DFT results

- Fe₂Pd₂NiPt₅ [#1]: GGA-PBEsol net magnetization 0.90 μB per atom
- PtS2 [C2/m]: rev-vdW-DF2 calculated energy gap 0.57 eV; vs observed: PtS2 (P-3m1): band gap 0.95 eV
- Pt3AuZn4 [P4/mmm], (110) surface, 8.1 Å film: WC DOS near EF (about ±0.2 eV) 0.370 states/eV per atom
- PdNi₂Sn₄ [#12], (110) surface plane, slab thickness = 11.6 Å: r²SCAN E_surf 1.10 J m-2